Computed values

Q: What does r²SCAN give for Ta$_{4}$VB$_{6}$ [Cmmm, #65]?
A: The total DOS at the Fermi energy calculated with SOC is 0.29 per eV per atom and the cohesive energy including spin-orbit coupling is 7.35 eV per atom.

Task: estimate the r2SCAN shifted to the HSE06 gap result for LiBaMoN$_{3}$ [Cmcm, #63].
Answer: refractive index along the a axis at 589 nm 3.39, refractive index along the b axis at 589 nm 2.87 and index of refraction for c-polarized light (589 nm) 3.39

Q: What does r²SCAN give for NiRh$_{4}$Ir$_{5}$ [P4/mmm, #123]?
A: The minimum Ni–Ir interatomic distance is 2.57 Å, the first-neighbor distance r(Ir–Ir) is 2.70 Å and the first-neighbor distance r(Rh–Rh) is 2.70 Å.

Q: What does r²SCAN give for Gd-155 Mossbauer data on GdCuSn [P6$_{3}$mc, #186]?
A: The Gd isomer shift relative to the SmPd$_{3}$ source is 0.48 mm/s, the gadolinium nuclear quadrupole coupling e²Qq is -1.33 mm/s, the electric field gradient V$_{zz}$ at Gd is -3.01 ×10²¹ V/m² and the EFG asymmetry parameter η at the Gd site is 0.00.